First-principles data

| compound | symmetry | system | functional | remark | result |
|---|---|---|---|---|---|
| Na2LiSb | F-43m | - | PBEsol | - | lowest optical-branch frequency at the BZ center (negative for an imaginary mode) 108.0 cm^-1; birefringence (ne − no) 0.000 |
| Mo2GeSi3 | Amm2 | - | SevenNet-l3i5 (machine-learned potential) | - | lowest optical-branch frequency at the BZ center (negative for an imaginary mode) 87.43 cm^-1 |
| NbMo2C2 | R-3m | - | PBEsol | - | lowest optical-branch frequency at the BZ center (negative for an imaginary mode) 116.9 cm^-1; ρph(300 K) in the ab plane 18.48 μΩ·cm; c-axis ρe-ph at room temperature 29.04 μΩ·cm; λep 0.641; electron mean free path at room temperature 4.190 nm |
| Au3Ag | Pmm2 | at 4.5 GPa | PBEsol | - | lowest optical-branch frequency at the BZ center (negative for an imaginary mode) 50.76 cm^-1 |
| Ba2LaBiO6 | C2/m | -4.5% uniaxial strain along [010] | PET-OMAD-S+D3(BJ) (machine-learned potential) | - | lowest optical-branch frequency at the BZ center (negative for an imaginary mode) 43.00 cm^-1 |
| magnetite (Fe3O4) | Fd-3m | at 15 GPa | PBEsol | doubtful: the run may have ended in a false, metastable or unconverged electronic or spin state | lowest optical-branch frequency at the BZ center (negative for an imaginary mode) 166.4 cm^-1 |
| SrAg5 | P6/mmm | on the lattice of SrMg5 | PET-OMat-S (machine-learned potential) | - | lowest optical-branch frequency at the BZ center (negative for an imaginary mode) 28.92 cm^-1 |
| Li2LaAlO4 | I-42m | +2.4% biaxial strain in the (110) plane, other dimensions held | PBEsol | - | lowest optical-branch frequency at the BZ center (negative for an imaginary mode) 146.7 cm^-1; average high-frequency dielectric constant 3.831; static refractive index n(0) averaged over directions 1.957 |
| Ir3Au | R-3m | +1% biaxial strain in the (0001) plane | r²SCAN | - | lowest optical-branch frequency at the BZ center (negative for an imaginary mode) 60.39 cm^-1 |
| CdZn2S2Se | I-4m2 | at 1 GPa | PBEsol | - | lowest optical-branch frequency at the BZ center (negative for an imaginary mode) 56.70 cm^-1; κl,avg (300 K) 12.04 W/mK; lattice thermal conductivity perpendicular to the c axis at room temperature 13.11 W/mK; mean phonon thermal conductivity κph at room temperature, excluding phonon-isotope scattering 12.54 W/mK |
| CoNiGeSi3 | R3m | +0.8% uniaxial strain along [0001] | SevenNet-l3i5 (machine-learned potential) | - | lowest optical-branch frequency at the BZ center (negative for an imaginary mode) 86.08 cm^-1 |
| Cd2Sn2S3Te | Amm2 | on the lattice of Pb2Sn2S3Te | rVV10 | - | lowest optical-branch frequency at the BZ center (negative for an imaginary mode) -71.58 cm^-1 |
| RbAg2Cl3 | Immm | - | SevenNet-l3i5 (machine-learned potential) | - | lowest optical-branch frequency at the BZ center (negative for an imaginary mode) 21.96 cm^-1 |
| Hf3BN2 | Immm | -2.25% biaxial strain in the (001) plane | r²SCAN | - | lowest optical-branch frequency at the BZ center (negative for an imaginary mode) 129.0 cm^-1 |
| Sr5MgO6 | C2/m | - | r²SCAN | - | lowest optical-branch frequency at the BZ center (negative for an imaginary mode) -89.44 cm^-1; average high-frequency dielectric constant 3.532; static refractive index n(0) averaged over directions 1.879 |
| stannite-type Cu2CdSiTe4 | - | -3% uniaxial strain along [100], other dimensions held | PBEsol | - | lowest optical-branch frequency at the BZ center (negative for an imaginary mode) 36.77 cm^-1 |